DFT results

Within r²SCAN, an In atom (bonded to 4 O; to 5 O without the defect; 2.16 Å from the defect) at an O vacancy holding two H (charge +2; as one H on metal and a hydroxyl; the missing O was bonded to 3 In and 1 Zn; nearest metals Zn at 2.1 Å, In at 2.1 Å, In at 2.2 Å, In at 2.7 Å and Zn at 2.8 Å) in indium zinc oxide (amorphous, 1 In per 3 Zn) (remark: not checked against measurements; a learned potential made the glass; without the cell's charged background, about 0.2 eV higher per unit of positive charge; with the core hole its sign may differ) is found to have an initial-state In 1s binding energy relative to the average for indium in the defect-free film of 0.40 eV and an initial-state chemical shift of the In 1s XPS binding energy from the same atom's defect-free value of 0.23 eV.
Within r²SCAN, an In atom (bonded to 5 O; 2.12 Å from the defect) at an O vacancy (charge +2; the missing O was bonded to 2 In and 1 Zn; nearest metals In at 2.0 Å, In at 2.1 Å, Zn at 2.3 Å, Ga at 3.1 Å and Zn at 3.2 Å) in low-density amorphous InGaZnO4 (5.24 g/cm³) (remark: not checked against measurements; a learned potential made the glass; includes a lasting rearrangement of the glass; without the cell's charged background, about 0.2 eV higher per unit of positive charge; with the core hole its sign may differ) is found to have an initial-state In 1s binding energy relative to the average for indium in the defect-free film of 0.09 eV and an initial-state chemical shift of the In 1s XPS binding energy from the same atom's defect-free value of 0.33 eV.
Within r²SCAN, an In atom (bonded to 6 O; 3.11 Å from the defect) at interstitial H (charge -1; as H on metal; nearest metals In at 1.8 Å, Ga at 2.2 Å, Ga at 2.7 Å, Zn at 3.1 Å and In at 3.1 Å) in amorphous In-Ga-Zn oxide (In:Ga:Zn = 1:2:1) (remark: not checked against measurements; a learned potential made the glass; usually not the lowest form at this charge; without the cell's charged background, about 0.2 eV higher per unit of positive charge; with the core hole its sign may differ) is found to have an initial-state In 1s binding energy relative to the average for indium in the defect-free film of -0.17 eV and an initial-state chemical shift of the In 1s XPS binding energy from the same atom's defect-free value of -0.13 eV.
An In atom (bonded to 6 O; to 5 O without the defect; 3.88 Å from the defect) at an O vacancy (charge 0; the missing O was bonded to 3 In; nearest metals In at 1.9 Å, In at 2.0 Å, In at 2.3 Å, In at 3.5 Å and In at 3.8 Å) in amorphous multicomponent oxide with In, Ga and Zn cations in a mole ratio of 10:1:1 was studied in r²SCAN (remark: not checked against measurements; a learned potential made the glass; it may ionize in a larger cell; with the core hole its sign may differ), where its initial-state In 1s binding energy relative to the average for indium in the defect-free film equals -0.18 eV and its initial-state chemical shift of the In 1s XPS binding energy from the same atom's defect-free value equals -0.04 eV.